Calculated properties

At the PBEsol level, Na2FeGeS4 (space group No. 5) (FM configuration) shows a net moment of 0.50 μB/atom.